Calculated properties

* LaAgMgIn4 (P4/mmm, no. 123): LDA (VWN) N(E) within ~0.2 eV of EF 0.474 states/eV per atom
* Li4AgAu3Te4 (C2/m, no. 12): DFT (r2SCAN) (remark: doubtful: it relaxed to a cell whose proportions differ from the given one's by over 8%) wavenumber of the lowest-lying optical phonon at the Brillouin zone centre (negative if imaginary) -25.75 1/cm, ⟨ε∞⟩ 6.779, static refractive index n(0) averaged over directions 2.604